Computed values

* Ca3In2Ge3O12 garnet, neutral vacant O site: r2SCAN meta-GGA M_tot(with vacancy) − M_tot(pristine) 0.00 Bohr magnetons
* intermetallic Sc6TcPd5 (space group Cmmm, #65), neutral vacant Sc site: r2SCAN meta-GGA M_tot(with vacancy) − M_tot(pristine) 0.00 Bohr magnetons
* Mn2VSbO6 (space group P1, #1), neutral vacant Mn site: r2SCAN+U M_tot(with vacancy) − M_tot(pristine) -7 Bohr magnetons
* magnesium indium chromium oxide (MgInCrO4) (space group Imma, #74), neutral vacant Cr site: r2SCAN meta-GGA M_tot(with vacancy) − M_tot(pristine) 1.48 Bohr magnetons
* intermetallic La23Mg4Ir7 (space group P63mc, #186), neutral vacant Ir site: r2SCAN meta-GGA M_tot(with vacancy) − M_tot(pristine) 1.12 Bohr magnetons
* CaBe2N2 (space group I4/mcm), neutral N vacancy: r2SCAN+rVV10 M_tot(with vacancy) − M_tot(pristine) 1 Bohr magnetons
* barium iridium oxide (BaIr2O6) (space group P-31m, #162), neutral vacant O site: r2SCAN meta-GGA M_tot(with vacancy) − M_tot(pristine) 0.00 Bohr magnetons
* intermetallic LiSr3Pd (space group P-1, #2), neutral vacant Sr site: r2SCAN meta-GGA M_tot(with vacancy) − M_tot(pristine) 0.15 Bohr magnetons
* SrLaFeSnO6 (space group Pc, #7), neutral vacant O site: r2SCAN+U M_tot(with vacancy) − M_tot(pristine) 0.00 Bohr magnetons
* TiRh4 (space group I4/m), neutral Rh vacancy: r2SCAN meta-GGA M_tot(with vacancy) − M_tot(pristine) 0.00 Bohr magnetons
* silver indium tungsten oxide (AgInW2O8) (space group P2/c, #13), neutral vacant O site: r2SCAN meta-GGA M_tot(with vacancy) − M_tot(pristine) 0.00 Bohr magnetons
* Ag5SbS4 (space group Cmc21, #36), neutral vacant Ag site: r2SCAN+rVV10 M_tot(with vacancy) − M_tot(pristine) 0.00 Bohr magnetons
* sodium copper phosphide (Na2CuP) (space group Cmcm, #63), neutral vacant Cu site: r2SCAN meta-GGA M_tot(with vacancy) − M_tot(pristine) 0.96 Bohr magnetons
* manganese ruthenium arsenide (MnRuAs2) (space group Pmc21, #26), neutral vacant Mn site: r2SCAN meta-GGA M_tot(with vacancy) − M_tot(pristine) -1.66 Bohr magnetons
* TiFe14Ga (space group Cmmm), neutral Fe vacancy: r2SCAN meta-GGA M_tot(with vacancy) − M_tot(pristine) -2.28 Bohr magnetons
* rhombohedral Y2Co17, neutral vacant Y site: r2SCAN meta-GGA M_tot(with vacancy) − M_tot(pristine) 2.04 Bohr magnetons